Computed values

Formula, Symmetry, System, Method, Remark, Result
dimer-reconstructed Si(100)-(2×1) surface with each dimer atom capped by one F, -, "etch step F(g) → F (on its neighbour Si), with the surface's Si-Si parted (the first reaction of F• near the Ge-Si back bond of (*Si)2(*SiF)GeF; Ge in place of the reacting Si atom), in-plane supercell area: 1.18 nm2", r²SCAN+rVV10, this method missed its lab check on barriers; another bond may react more easily; no saddle was found; semilocal DFT tends to lower or remove radicals' barriers, activation energy from the initial state 0.00 eV
clean rutile TiO2 (110) surface, -, "ordered monolayer of the thiol C11H25NS (R-SH → RS* + H*, R = 11-aminoundecyl, H* on a surface anion), 5.23 molecules/nm², 2 per cell", rev-vdW-DF2, "not checked against measurements; sensitive to the slab's thickness; not every molecule is bonded to the surface; protons moved, so the layer isn't quite the equation's product", "average reaction energy per adsorbate (uncoated surface and gas as reference, negative = favourable) -1.60 eV; areal reaction energy ΔE/A (uncoated surface and gas as reference, ΔE < 0 favorable) -8.3 eV/nm²"
adsorbed NH3 on Al/Ru-terminated RuAl(110), -, -, RPBE//rev-vdW-DF2, the same calculation in rev-vdW-DF2 missed its lab check, "surface binding energy of the adsorbate, Eb (negative if bound) -0.62 eV"
hydroxylated β-Ga2O3(010) with 5.8 terminal and 5.8 bridging OH/nm², -, "reaction O-H* + Ta(NMe2)5 → O-Ta(NMe2)4* + HNMe2 (first ligand exchange), 1.37 nm² simulation cell", r²SCAN+rVV10, other bonds change too, ZPE(separated products) − ZPE(separated reactants) 0.02 eV
V_O near the a-ZrO2/a-SiO2 interface, -, "site in the amorphous SiO2 film, 1.4 Å off interface 2, bonds to 2 silicon and 1 zirconium", HSE06, one site in one model; one charge is only metastable; not converged with the cell's size; this method missed its lab check, "0/-1 CTL referenced to the VBM of amorphous ZrO2 5.17 eV; thermodynamic transition level (0/-1), energy below the conduction band minimum of amorphous ZrO2 -0.11 eV; 0/-1 CTL referenced to the VBM of amorphous SiO2 5.64 eV; thermodynamic transition level (0/-1), energy below the conduction band minimum of amorphous SiO2 1.83 eV"
beta-Si3N4, P63/m, "Tc on Si's site, net spin 1 μB at charge -2 and 0 μB at charge -3, in a metastable form at charge -3", DD-r²SCAN, one charge is never the lowest (negative U); a lower electronic state was found, ΔQ in the one-dimensional configuration coordinate diagram (-2/-3) 3.57 amu^½ Å; maximum ionic displacement between the -2 and -3 charge states 0.31 angstrom
HfO2, Pca21, "complex of hafnium-site tantalum and hafnium-site magnesium (Ta_Hf–Mg_Hf), charge 0, spin 1/2, about C1 symmetry, nucleus: Mg with 7 O at 2.10 to 2.44 Å, part of the defect, 2.1 Å from the atom with the most spin", r²SCAN on HSE06 geometries, this charge is never the stable one; the electron may be partly the host's own, ²⁵Mg NQCC 8.64 MHz; local spin population from Voronoi analysis -0.005 electrons
complex of Nb(CH2)(CH3)2Cl2 with NH3 produced in the gas-phase abstraction reaction between Nb(CH3)3Cl2 and NH2, -, spin multiplicity 2, ωB97M-V//ωB97X-D3(BJ), not checked against measurements, H − H(separated reactants) at 298 K -85.0 kJ mol⁻¹
initially clean Pt(111) with 1.2 Cl atoms added per nm², -, "recoil ejection of Cl from the surface, primary knock-on atom Cl in the topmost position, 3 Cl–Pt bonds to the slab, directed along the normal toward vacuum, 0.80 nm² cell, 0 K", RPBE on r²SCAN geometries, the same calculation in r2SCAN missed its lab check on differences between elements' cohesive energies, "unrelaxed binding energy of Cl (cost of removal as a neutral atom, all atoms fixed) 2.40 eV"
amorphous In-Ga-Zn-O (In:Ga:Zn = 4:1:1), -, "In atom (bonded to 5 O; 3.82 Å from the defect) at an O vacancy holding one H (charge -1; as H on metal; the missing O was bonded to 3 In; nearest metals In at 2.0 Å, In at 2.1 Å, In at 2.3 Å, In at 3.1 Å and In at 3.3 Å)", r²SCAN, "such values missed their lab check, which had only other elements; a learned potential made the glass; metals trap two of the electrons, and in HSE06 such forms are almost never as stable as charge +1; includes a lasting rearrangement of the glass", ¹¹⁵In quadrupolar coupling constant C_Q 338 MHz; η (EFG) 0.53
V_O+OH defect near the interface of a Si4O5N2 layer on Si(001), -, "0.3 Å deep in a-Si4O5N2, measured from interface 1", HSE06, one site in one model; its depth differs with its charge, "M_tot (spin) for charge state 0 1 μB; largest atomic Hirshfeld spin population, on Si, charge state 0 0.56 μB"
"Ge(111)-2×2 adatom surface, otherwise clean", -, "reaction Cl* + H* → HCl(g) (recombinative desorption) at an adatom and the nearest rest atom (Ge-Cl and Sn-H), 1.66 nm² simulation cell", RPBE//r²SCAN+rVV10, r2SCAN+rVV10 missed its lab check on barriers, activation energy 0.97 eV; reverse activation barrier measured from the adsorbed final state 0.43 eV
zinc-blende GaAs, F-43m, "gallium-site gold (Au_Ga), charge +1, spin 3/2, about C3v symmetry, nucleus: As with 4 Ga at 2.45 to 2.46 Å, 6.19 Å from the atom with the most spin, mean of 6 alike", r²SCAN on HSE06 geometries, the ground state is unsure; the isotropic part lacks core polarization; in a test radical the isotropic part was over 25% off the all-electron value, isotropic hyperfine coupling to arsenic-75 6.15 MHz; ⁷⁵As anisotropic HFCC (A∥ − A_iso)/2 5.62 MHz
YAl3N4, Cm, "yttrium-site strontium (Sr_Y), chemically ordered alloy", DD-RSH-CAM, this method missed its lab check on levels, FWHM at room temperature of the luminescence from electron capture by a centre of charge 0 0.62 eV
reaction Ti(N(CH3)2)3(Cp)* + H* → Ti(N(CH3)2)2(Cp)* + HN(CH3)2* on Si/Ti-terminated C54-TiSi2(131) (axes a < b < c), -, -, optB88-vdW//rev-vdW-DF2, "this method puts whole depositions too far uphill; an adsorbate's ring lies on the surface, and has nearly left its metal", "reaction energy E_rxn, non-interacting separate adsorbates -2.37 eV"
diffusion of the interstitial O along the metastable form of the Σ5 (310)[001] symmetric tilt grain boundary in θ-CuAl2, -, -, PBEsol, "not checked against measurements; metastable, as the host can rebuild around the defect", defect formation energy at the boundary minus that of the same defect in bulk CuAl2 -0.26 eV
HfSiO4, I41/amd, "Si on Hf's site next to Y on Hf's site, charge -1", r²SCAN, such values missed their lab check; the frozen core may make Si's shifts 10 to 20% too large, "defect-induced change in the 2p binding energy of one silicon atom 1.6 Å from the center of the defect (initial-state model, relative to the perfect crystal) 2.52 eV; defect-induced change in the 2p binding energy of one silicon atom 2.8 Å from the center of the defect (initial-state model, relative to the perfect crystal) 0.05 eV; defect-induced change in the 2p binding energy of one silicon atom 4.4 Å from the center of the defect (initial-state model, relative to the perfect crystal) -0.82 eV"
low-density amorphous InGaZnO4 (4.75 g/cm³), -, "O atom (neighbours Ga at 1.84 Å (which has 4 O), In at 2.11 Å (6 O), In at 2.20 Å (5 O)), defect-free quenched configuration #7, spectral broadening 1 eV, measured ZnO peak used as the energy calibration standard", LAK with a full core hole on r²SCAN geometries, not checked against measurements; a learned potential made the glass, "absolute height of the 1st of 3 peaks in the oxygen K-edge absorption spectrum 1.17 Mb; O K-edge XAS peak cross-section (peak 2 of 3) 0.59 Mb; O K-edge XAS peak height (absolute cross section, 3rd of 3 peaks) 0.51 Mb"
a single Cl adatom on Ir(100), -, -, PBEsol, the same calculation in r2SCAN+rVV10 missed its lab check on barriers, "ΔE_hop, easy direction 0.157 eV"
O vacancy–N complex near the amorphous Al2O3/bixbyite In2O3(001) interface, -, "in bixbyite In2O3, 4.7 Å from interface 1", TASK, one site in one model; a metastable level in HSE06; the same calculation in HSE06 missed its lab check, +3/+2 transition level above the VBM of bixbyite In2O3 0.81 eV
3C-GaP, -, "gallium-site sodium (Na_Ga), charge state -2", PBEsol (partly with r²SCAN force constants) + T-matrix, not checked against measurements; the defect's scattering is probably a little low; a charged defect's resonance can depend on the cell's size, "frequency of the lowest phonon-scattering resonance, sharp or broad, determined from scattering phase shifts 1.7 THz"
tetragonal SrTiO3, -, "titanium-site rhenium (Re_Ti), charge +2, spin 1/2, about C1 symmetry, nucleus: Re with 6 O at 1.84 to 1.96 Å, part of the defect and with the most spin", r²SCAN on HSE06 geometries, "transition-metal guests' couplings missed their lab check; some of the distortion may be the host's own; the orbital term is left out, and may be large", anisotropic ¹⁸⁷Re hyperfine constant b (A∥ = a + 2b) -192 MHz
4H-SiC, -, "complex of silicon-site magnesium and antisite carbon on the silicon sublattice (Mg_Si–C_Si), Si_h–Si_k site pair, M(q = +1) = 3 μ_B, M(q = 0) = 2 μ_B", r²SCAN, the spin is unsure; such values missed their lab check, "reorganisation energy λ for q = +1, starting at the q = 0 equilibrium geometry 0.21 eV; Huang-Rhys parameter for charge state +1, from the relaxed geometry of charge state 0 3.1; effective phonon energy ħΩ in charge state +1, along the +1/0 configuration coordinate 50 meV; reorganisation energy λ for q = 0, starting at the q = +1 equilibrium geometry 0.23 eV; Huang-Rhys parameter for charge state 0, from the relaxed geometry of charge state +1 3.2; effective phonon energy ħΩ in charge state 0, along the +1/0 configuration coordinate 55 meV"
monoclinic ZrO2, -, "complex of a vacant oxygen site and zirconium-site calcium (Vac_O–Ca_Zr), charge -2, on the O site with 3 Zr at 2.05 to 2.16 Å, atom: Ca with 6 O at 2.20 to 2.41 Å, part of the defect", r²SCAN, the vacancy's electrons may be shared out unevenly, ground-state q_Bader(Ca) 1.52 e
intermediate minimum on the reaction profile for Sc–N scission by the F⁻ anion in the water-solvated ScN model cluster ScF2(H2O)-NHSc(OH)2(H2O), -, "3 further explicit waters, etchant at 1 mol/L, a path on which the metal first binds the new group; at this point: with the bond whole and a new group other than water on the metal", ωB97M-V/SMD//B3LYP-D4, -, Sc(central)–N(leaving) Wiberg index 0.38; IAO charge on the central Sc atom 1.41 e; intrinsic atomic orbital (IAO) charge of the departing nitrogen -1.04 e
the aqueous cleavage of the Si-B bond of SiH2(OH)-BH3⁻ (a cluster model of boron-doped silicon) by water (helped by H3PO4), -, "3 further explicit waters, etchant at 1 mol/L, direct path with no adduct", r²SCAN-D4/SMD//B3LYP-D4, this method missed its lab check, Gibbs free energy barrier at 25 °C (largest rise from the reactants or any preceding minimum) 59.8 kJ mol⁻¹; log10 of the reaction rate per bond in 1/s from the Eyring equation at 25 °C with 1 M etchant 2.3
pristine (10-10) surface of wurtzite ZnO, -, "ordered monolayer of the carboxylic acid C5H10O2 (R-COOH → RCOO* + H*, R = butyl, H* on a surface anion), 4.47 molecules/nm², 3 per cell", rev-vdW-DF2, not checked against measurements, "average reaction energy per adsorbate (uncoated surface and gas as reference, negative = favourable) -2.21 eV; areal reaction energy ΔE/A (uncoated surface and gas as reference, ΔE < 0 favorable) -9.9 eV/nm²"
amorphous Ga-Zn oxide (Ga:Zn = 5:1), -, "Ga atom (bonded to 4 O; to 5 O without the defect; 2.38 Å from the defect) at an O vacancy (charge +2; the missing O was bonded to 3 Ga; nearest metals Ga at 2.2 Å, Ga at 2.3 Å, Ga at 2.4 Å, Ga at 2.9 Å and Ga at 3.3 Å)", r²SCAN, "not checked against measurements; a learned potential made the glass; without the cell's charged background, about 0.2 eV higher per unit of positive charge; with the core hole its sign may differ", "Ga 1s binding energy shift in the initial-state approximation, relative to the Ga mean in the pristine film 0.67 eV; Ga 1s binding energy shift without final-state effects, relative to the same atom in the absence of the defect 0.65 eV"
α-cristobalite SiO2(101) with 4.9 F per nm², -, "N atom (bonded to 2 C and Zr, and to Si of the surface) of intact adsorbed Zr(NMe2)4, coverage 0.61 per nm²", r²SCAN ΔSCF on r²SCAN+rVV10 geometries, "not checked against measurements; at best metastable, as a reacted form is lower", "N 1s BE shift vs. N bonded to 2 C and Zr in TDMAZ vapor 2.40 eV; ΔEB(N 1s), initial-state part (vs. N bound to 2 C and Zr in gas-phase Zr(NMe2)4) 2.85 eV; final-state component of the N 1s XPS shift relative to N with 2 C and Zr neighbors in gaseous tetrakis(dimethylamido)zirconium -0.45 eV"
aqueous cleavage of the Si-O bond of Si(OH)2-O in the ring Si(OH)2O(SiH2O)4 (a cluster model of SiO2) by HO2⁻ (keeping its O-O bond), -, "microsolvated by 3 extra waters, 1 mol/L etchant, associative route", ωB97M-V/SMD//B3LYP-D4, this method missed its lab check, "relative Gibbs energy of the pre-reactive complex (25 °C, separated reactants as zero) -20.7 kJ mol⁻¹; G_rel of the 1st TS (forming Si–O bond, 25 °C, zero at separated reactants) 19.4 kJ mol⁻¹; Gibbs free energy of the intermediate (adduct) relative to the separated reactants at 25 °C -12.1 kJ mol⁻¹; ΔG‡(TS2) with respect to the separated reactants for Si–O bond scission at 25 °C 34.4 kJ mol⁻¹; ΔG of the product complex vs. separated reactants (25 °C) 0.3 kJ mol⁻¹"
splitting of chemisorbed CHCHCH into adsorbed CHCHC and a hydrogen adatom on Si-terminated Mo5Si3(110), -, -, RPBE//rev-vdW-DF2, "the barrier may be too low, as DFT didn't follow the whole path; the barrier may be far too high, as the path may not begin at the reactant's lowest pose", transition-state energy relative to the adsorbed reactant 1.15 eV
a regular Si-Si bond with added F near the interface of SiO2 on relaxed Si0.5Ge0.5(001), -, 0.7 Å into the Si0.5Ge0.5 from interface 2, TASK, one site in one model; shallow levels aren't counted; the passivant doesn't stay bonded at the defect, charge state with minimum formation energy at the Si0.5Ge0.5 VBM 1 e; q (EF at Si0.5Ge0.5 CBM) -1 e